Simulation summary

Compound & Symmetry & Case & Functional & Remark & Result & experiment \\
\hline
wurtzite GaP & - & at 6 GPa & GLLB-SC & - & average electron effective mass 0.32 m_0 & GaP (zincblende, F-43m) at ambient pressure: electron mass 0.35 m_e (X minimum) \\
VCo5Cu2 & I4/mmm & - & DFT-r2SCAN & doubtful & N(E) within ~0.2 eV of E$_{F}$ 0.668 states/eV per atom; spin polarization P close to the Fermi level -47.69 %; maximum site-projected spin moment 1.646 μ_B & - \\
IrCa$_{8}$ & Fm-3m & - & PET-OMat-S (machine-learned potential) & - & lowest optical-branch frequency at the BZ center (negative for an imaginary mode) 58.34 cm-1 & - \\
Al$_{2}$WZr$_{2}$ & P4/mbm & - & DFT-HSE06 & - & elastic constant C$_{33}$ 212.6 GPa; elastic constant C$_{44}$ 120.3 GPa; ν (Hill average) 0.248; longitudinal sound speed in the polycrystalline material 5.906 km s⁻¹; speed of sound (shear waves, polycrystal) 3.418 km s⁻¹; elastic-constant Debye temperature T$_{D}$ 428.1 K & - \\
Al$_{2}$MgGeO$_{6}$ & P-3m1 & -2.4% biaxial strain parallel to (0001), zero out-of-plane strain & HSE06+D3 & - & theoretical E$_{g}$ 2.34 eV & - \\
CaGa4O7 & C2/c & - & DFT-HSE06 & - & theoretical E$_{g}$ 4.44 eV & - \\
Cs3TaS4 & I-42m & - & DFT-PBEsol & - & average electron effective mass 0.86 m_0 & - \\
Fe$_{4}$EuCaSi$_{4}$ & Cmmm & - & AM05+U & - & net magnetization 0.88 μB per atom & - \\
C$_{6}$H$_{8}$S$_{4}$ & P1 & at 4 GPa & DFT (LDA) & doubtful & directionally averaged hole effective mass (harmonic mean) 2.239 m_0 & - \\
Mn$_{3}$Co$_{4}$Fe$_{3}$ & P3m1 & fixed Fe$_{3}$Co$_{4}$Pd$_{3}$ cell & HSEsol & - & N(E) within ~0.2 eV of E$_{F}$ 0.306 states/eV per atom; spin polarization P close to the Fermi level -22.31 %; maximum site-projected spin moment 3.952 μ_B & - \\
Mn$_{3}$ReHf$_{2}$ & R-3m & - & DFT-PBEsol & - & net magnetization 0.48 μB per atom & - \\
Hf$_{2}$CAs & P6$_{3}$/mmc & (0001)-plane biaxial strain: +2% & PET-MAD-S 1.6 (machine-learned potential) & - & V/N 16.2 Å3/atom & - \\
PtZr$_{2}$S$_{6}$ & P-3m1 & - & TASK & - & directionally averaged hole effective mass (harmonic mean) 1.066 m_0 & - \\
TaSn2S6 & C2/m & - & HSE06+D3(BJ) & - & V/N 21.0 Å3/atom & - \\
IrCo4Ag3 & P3m1 & - & PET-OMat-S (machine-learned potential) & - & lowest optical-branch frequency at the BZ center (negative for an imaginary mode) 29.76 cm-1 & - \\
trirutile Ta$_{2}$MgO$_{6}$ & - & +1.5% uniaxial deformation along [110] & DFT-HSE06 & - & average electron effective mass 1.58 m_0 & - \\
Pt10CoNi & P2/m & - & mBEEF & not the ground state; doubtful: it includes the strain energy of another functional's geometry & formation enthalpy -0.05 eV/atom & - \\
MgNi$_{12}$Si$_{3}$ & P4/mmm & - & PBEsol+SOC & - & net magnetization 0.07 μB per atom & - \\
Ni$_{2}$Mn & C2/m & +2.25% uniaxial deformation along [010] & MEAM (force field) & - & strain-induced change in total energy 2.979 meV/atom; uniaxial stress (+ tensile, − compressive) 3.587 GPa & - \\
SnCdNaKS$_{4}$ & I-4 & - & DFT-r2SCAN & - & formation enthalpy -1.01 eV/atom & - \\
GaCoRuNb & F-43m & - & DFT-r2SCAN & - & elastic-constant Debye temperature T$_{D}$ 395.5 K & - \\
MnLi$_{2}$SiSe$_{4}$ & I-42m & +2.25% biaxial strain parallel to (001), zero out-of-plane strain & DFT-HSE06 & - & average distance from each atom to its closest neighbor 2.405 Å; minimum first-shell distance around Mn 2.633 Å; longest Mn–X distance (X = first-shell neighbor) 2.633 Å & - \\
B2Sc3N4P & I-4m2 & - & evGW0@r2SCAN & - & theoretical E$_{g}$ 1.34 eV & - \\
ordered Hg$_{0.2}$Zn$_{0.8}$Te & R3m & -1% uniaxial deformation along [0001] & DFT-r2SCAN & - & theoretical minimum vertical band gap 0.915 eV & - \\